half-Heusler ScAuSn [F-43m], (110) surface, 11.3 Å film; GGA-PBE (remark: doubtful: it includes the strain energy of another functional's geometry); surface energy: 1.25 J/m2
rhombohedral K5Cl4Br (11-20) surface [R-3m, #166], slab thickness = 6.8 Å; PET-OMat-S+D3(BJ) (machine-learned potential); surface energy: 0.36 J/m2
In [I4/mmm], (001) surface, 6.8 Å film; GGA-PBEsol (remark: doubtful: the k-mesh, or the interpolation on it, may be too coarse); surface energy: 0.48 J/m2; vs lab value: In (I4/mmm): mean surface energy = 0.6 J/m²
rhombohedral MgCdSTe (11-20) surface [R3m, #160], slab thickness = 4.3 Å; SevenNet-0 (machine-learned potential); surface energy: 0.21 J/m2
tetragonal TaNbSe8 (110) surface [P422, #89], slab thickness = 12.5 Å; PET-OMat-S (machine-learned potential); surface energy: 0.05 J/m2
rhombohedral Pb2SeTe (11-20) surface [R-3m, #166], slab thickness = 4.4 Å; PET-OMat-S (machine-learned potential); surface energy: 0.17 J/m2
orthorhombic WIrO4 (010) surface [Cmmm, #65], slab thickness = 13.4 Å; r²SCAN (remark: doubtful: it includes the strain energy of another functional's geometry); surface energy: 1.03 J/m2
orthorhombic copper germanium selenide (100) surface, slab thickness = 4.0 Å; GGA-PBEsol; surface energy: 0.35 J/m2
cubic Pd (palladium) [Fm-3m, #225], (001) slab, slab thickness = 9.8 Å; r²SCAN+SOC; surface energy: 1.74 J/m2; vs lab value: Pd (fcc, Fm-3m): mean surface energy = 2.1 J/m²
monoclinic HfZrO4 (hafnium zirconate) [P21, #4], (100) slab, slab thickness = 5.0 Å; GGA-PBE (remark: doubtful: it includes the strain energy of another functional's geometry); surface energy: 1.60 J/m2
Ga3AsSb2 [Imm2], (100) surface, 4.2 Å film; WC (remark: doubtful: it includes the strain energy of another functional's geometry); surface energy: 0.49 J/m2
hexagonal WPb2 (0001) surface [P6222, #180], slab thickness = 5.0 Å; PET-MAD-S 1.6 (machine-learned potential); surface energy: 0.44 J/m2
tetragonal TiSnO4 (100) surface [I-4m2, #119], slab thickness = 5.7 Å; SevenNet-0 (machine-learned potential); surface energy: 0.61 J/m2
6H-ZnS [P63mc], (10-10) surface, 10.8 Å film; GGA-PBEsol (remark: doubtful: it includes the strain energy of another functional's geometry); surface energy: 0.89 J/m2
orthorhombic Ga3As2Sb (010) surface [Imm2, #44], slab thickness = 12.5 Å; AM05 (remark: doubtful: it includes the strain energy of another functional's geometry); surface energy: 0.62 J/m2
PtCu4 [Immm], (001) surface, 6.6 Å film; DFT-LDA (remark: doubtful: it includes the strain energy of another functional's geometry); surface energy: 2.56 J/m2
wurtzite zinc monoxide (10-10) surface, slab thickness = 11.2 Å; GGA-PBE (remark: doubtful: it includes the strain energy of another functional's geometry); surface energy: 0.91 J/m2
cubic Cs2NiF6 (caesium hexafluoronickelate(IV)) [Fm-3m, #225], (110) slab, slab thickness = 12.5 Å; GGA-PBE (remark: doubtful: it includes the strain energy of another functional's geometry); surface energy: 0.19 J/m2
PtAl2 [I4/mcm], (100) surface, 12.2 Å film; PET-MAD-S 1.6 (machine-learned potential); surface energy: 1.63 J/m2
rhombohedral GaAlO3 (11-20) surface [R3c, #161], slab thickness = 4.9 Å; SevenNet-l3i5 (machine-learned potential); surface energy: 1.44 J/m2
Mg2Zn2S3Se [P3m1], (11-20) surface, 5.9 Å film; PET-OMAD-S (machine-learned potential); surface energy: 0.52 J/m2
wurtzite zinc monoselenide (11-20) surface, slab thickness = 6.1 Å; GGA-PBE; surface energy: 0.29 J/m2; vs lab value: ZnSe (F-43m): surface energy = 0.6 J/m² ((110) face, fracture energy, fracture experiments)
α-gallium sesquioxide (0001) surface [R-3c, #167], slab thickness = 9.0 Å; DFT-LDA (remark: doubtful: it includes the strain energy of another functional's geometry); surface energy: 1.87 J/m2
tetragonal CaCO (100) surface [I4mm, #107], slab thickness = 3.6 Å; GGA-PBEsol; surface energy: 0.55 J/m2
WAl5 [P6322], (10-10) surface, 12.8 Å film; PET-MAD-S 1.6 (machine-learned potential); surface energy: 2.21 J/m2
orthorhombic KLaHf2O6 (100) surface [Imm2, #44], slab thickness = 5.9 Å; SevenNet-0 (machine-learned potential); surface energy: 0.85 J/m2
orthorhombic TiGaSb (100) surface [Fdd2, #43], slab thickness = 5.3 Å; PET-OMat-S (machine-learned potential); surface energy: 0.61 J/m2
tetragonal BaSrO2 (110) surface [P4/mmm, #123], slab thickness = 5.4 Å; optB88-vdW (remark: doubtful: it includes the strain energy of another functional's geometry); surface energy: 0.53 J/m2
cubic CdSe (cadmium(II) selenide) [Fm-3m, #225], (001) slab, slab thickness = 11.5 Å; GGA-PBEsol (remark: doubtful: it includes the strain energy of another functional's geometry); surface energy: 0.34 J/m2
orthorhombic Pd4Au3Ag2In3 (010) surface [Imm2, #44], slab thickness = 12.6 Å; GGA-PBE; surface energy: 0.94 J/m2
rhombohedral Zn2SSe (11-20) surface [R3m, #160], slab thickness = 7.8 Å; DFT-LDA; surface energy: 0.56 J/m2
hexagonal Na6SbBi (11-20) surface [P-6m2, #187], slab thickness = 10.9 Å; GGA-PBE; surface energy: 0.32 J/m2